Formula, Space group, Theory, Formation energy referenced to the Cm phases of Ga3P2Sb and In3P2Sb [meV/atom]
GaIn5P4Sb2, No. 8, r²SCAN, 7.755